DFT results

With DFT (r2SCAN), we obtain for MnZn5 (Cmmm) a plasma frequency of 5.03 eV, a rms Fermi velocity of 6.83 ×10⁵ m/s, a resistivity times mean free path of 14.2 ×10⁻¹⁶ Ω m², a lowest plasma frequency of 4.17 eV, a highest plasma frequency of 6.02 eV and a resistivity times mean free path along best axis of 10.3 ×10⁻¹⁶ Ω m².
With r2SCAN+rVV10, we obtain for Sn6AsTe3Se2 (C2/m) a states at the Fermi level per eV per atom of its element (Sn 5s) of 0.15, a states at the Fermi level per eV per atom of its element (Sn 5p) of 0.14, a states at the Fermi level per eV per atom of its element (As 4s) of 0.021, a states at the Fermi level per eV per atom of its element (As 4p) of 0.50, a states at the Fermi level per eV per atom of its element (Te 5s) of 0.018 and a states at the Fermi level per eV per atom of its element (Te 5p) of 0.29.
Calculations on Lu3Mg2MnS8 (R-3m) with DFT (r2SCAN) yield a band centre from the Fermi level (filled shells, S 3p) of -2.60 eV.
With r2SCAN+rVV10, we obtain for C₈H₁₁ClCoN₃O₅P (C2/m) an electrons per atom (filled shells, Co 3d) of 7.2, a band centre from the valence band top (filled shells, Co 3d) of -1.94 eV, an electrons per atom (filled shells, C 2p) of 2.6, a band centre from the valence band top (filled shells, C 2p) of -5.88 eV, an electrons per atom (filled shells, P 3p) of 1.3 and a band centre from the valence band top (filled shells, P 3p) of -6.68 eV.
With r2SCAN+rVV10, we obtain for ordered Mg₀.₅Hg₀.₅Se (Pna2₁) an elastic constant (C44) of 12.2 GPa, an elastic constant (C55) of 12.0 GPa and an elastic constant (C66) of 13.2 GPa.
With r2SCAN+rVV10, we obtain for C18H13N3 (P-1) a hole mass (at 10° from the normal to the ac plane) of 3.1 m_e, a hole mass (at 9° from c) of 3.9 m_e and a hole mass (at 11° from the normal to the bc plane) of 41 m_e.
Calculations on Ca5InAl2 (I4/mcm) with DFT (r2SCAN) yield a states at the Fermi level of 0.56 per eV per atom.
With DFT (r2SCAN), we obtain for Ni2Zn2Al (Imma) a mean Bader basin volume (Ni) of 15.0 Å³, a mean Bader basin volume (Zn) of 14.4 Å³ and a mean Bader basin volume (Al) of 7.5 Å³.